crystal  system  theory  remark  quadrupole coupling C_Q of ¹¹⁵In [MHz]  field-gradient asymmetry η
amorphous InGaZnO4 (cooled at 3 K/ps)  In atom (neighbours O at 2.17, 2.17, 2.19, 2.24, 2.28 and 2.31 Å; nearest metal Ga at 3.14 Å; 3.12 Å from the defect) at interstitial H (charge +1; as a hydroxyl; nearest metals Ga at 2.3 Å, In at 2.5 Å, In at 2.8 Å, In at 3.1 Å and Zn at 3.2 Å)  r2SCAN  such values missed their lab check, which had only other elements; a learned potential made the glass  147  0.81